Calculated properties

a dangling bond on an N atom bonded to two Si atoms close to the interface of nitrided SiO2 with Si(110) (0.3 Å into the amorphous SiO2 from interface 2, total charge +1, reaction: N-H + H in a bond of the channel → bare N + H2) was studied in HSE06 + transition-state theory with a kT/h prefactor (remark: one path at one site in one model; the atom ends bonded to another, not bare; a route with other bond changes is lower; not checked against measurements), where its log10 of the zero-point-corrected reverse rate per second (at 125 °C) equals -10.0 and its log10 of the zero-point-corrected reverse rate per second (at 400 °C) equals -0.4.
Within r2SCAN + transition-state theory with a kT/h prefactor, a Si dangling bond back-bonded to three C atoms near the interface of SiO2 on the polar (0001) and (000-1) faces of 4H-SiC (0.8 Å into the 4H-SiC from interface 1, the Si face, (0001), of 4H-SiC against SiO2, total charge -1, reaction: Si-H → H in one of that atom's back bonds) (remark: one path at one site in one model; the bonds that change differ from those named; the same calculation in HSE06 missed its lab check) is found to have a log10 of the zero-point-corrected reverse rate per second (at 125 °C) of 10.0 and a log10 of the zero-point-corrected reverse rate per second (at 400 °C) of 11.4.
a Si dangling bond (backed by two O and one Si) near the interface of SiO2 on Si0.75Ge0.25(110) strained to Si (1.4 Å into the amorphous SiO2 from interface 1, total charge -1, reaction: Si-H + H in a bond of the channel → bare Si + H2) was studied in r2SCAN + transition-state theory with a kT/h prefactor (remark: one path at one site in one model; the bonds that change differ from those named; the products have a lower arrangement; the same calculation in HSE06 missed its lab check), where its log10 of the zero-point-corrected reverse rate per second (at 125 °C) equals 6.5 and its log10 of the zero-point-corrected reverse rate per second (at 400 °C) equals 9.3.
Within HSE06 + transition-state theory with a kT/h prefactor, a threefold-coordinated Si atom bonded to two Ge and one O close to the interface between a HfO2/SiO2 bilayer and Si0.75Ge0.25(001) epitaxially strained to Si (0.4 Å into the Si0.75Ge0.25 from interface 4, the lower (001) face of Si0.75Ge0.25 against SiO2, total charge 0, reaction: among the atoms of Si-Cl + H2O, a step that breaks Si-Cl and forms Si-O, Hf-Cl and Cl-H) (remark: one path at one site in one model; a more direct path may be much lower; not checked against measurements) is found to have a log10 of the zero-point-corrected reverse rate per second (at 125 °C) of -5.8 and a log10 of the zero-point-corrected reverse rate per second (at 400 °C) of 2.1.
Within HSE06 + transition-state theory with a kT/h prefactor, an O vacancy near the interface of amorphous SiO2 on amorphous InGaZnO4 (model 2) (0.5 Å into the amorphous SiO2 from interface 2, total charge +2, reaction: H in the O vacancy + H on a nearby anion → the vacancy + H2) (remark: one path at one site in one model; not checked against measurements) is found to have a log10 of the zero-point-corrected reverse rate per second (at 125 °C) of 5.1 and a log10 of the zero-point-corrected reverse rate per second (at 400 °C) of 8.5.
an O vacancy near the interface of amorphous HfO2 on amorphous InGaZn4O7 (6.7 Å into the amorphous InGaZn4O7 from interface 1, total charge +1, reaction: H in the O vacancy → the vacancy + H on a nearby anion) was studied in HSE06 + transition-state theory with a kT/h prefactor (remark: one path at one site in one model; the products have a lower arrangement; not checked against measurements), where its log10 of the zero-point-corrected reverse rate per second (at 125 °C) equals 7.9 and its log10 of the zero-point-corrected reverse rate per second (at 400 °C) equals 10.2.
Within r2SCAN + transition-state theory with a kT/h prefactor, regular O atom near the a-HfO2/a-In2O3 interface (2.4 Å into the amorphous In2O3 from interface 1, total charge +1, reaction: O-H → H on another O, sought towards the channel's middle) (remark: one path at one site in one model; not checked against measurements) is found to have a log10 of the zero-point-corrected reverse rate per second (at 125 °C) of -4.2 and a log10 of the zero-point-corrected reverse rate per second (at 400 °C) of 3.0.
Within r2SCAN+rVV10 + transition-state theory with a kT/h prefactor, an As dangling bond (backed by one As, one Ga and one In) near the interface of Al2O3 on As-terminated In0.5Ga0.5As(001) (1.3 Å into the In0.5Ga0.5As from interface 1, the upper As-terminated (001) face of In0.5Ga0.5As against Al2O3, total charge 0, reaction: As• + H2O → As-OH + H) (remark: one path at one site in one model; the released atom ends up bonded, not free; an end point may not be fully relaxed; more than one step, with one saddle converged; not checked against measurements) is found to have a log10 of the zero-point-corrected reverse rate per second (at 125 °C) of 9.6 and a log10 of the zero-point-corrected reverse rate per second (at 400 °C) of 11.2.
Within r2SCAN+rVV10 + transition-state theory with a kT/h prefactor, an N dangling bond (backed by two Si) near the interface of Si4O5N2 on Si(001) (4.6 Å into the amorphous Si4O5N2 from interface 2, total charge 0, reaction: N-H + H′2 → N-H′ + HH′) (remark: one path at one site in one model; not checked against measurements) is found to have a log10 of the zero-point-corrected reverse rate per second (at 125 °C) of -24.9 and a log10 of the zero-point-corrected reverse rate per second (at 400 °C) of -9.2.
Within HISS + transition-state theory with a kT/h prefactor, regular O atom near the a-HfO2/a-In3GaZn2O8 interface (4.0 Å into the amorphous In3GaZn2O8 from interface 1, total charge +1, reaction: O-H → H on another O, sought towards the channel's middle) (remark: one path at one site in one model; the products have a lower arrangement; not checked against measurements) is found to have a log10 of the zero-point-corrected reverse rate per second (at 125 °C) of 7.5 and a log10 of the zero-point-corrected reverse rate per second (at 400 °C) of 10.0.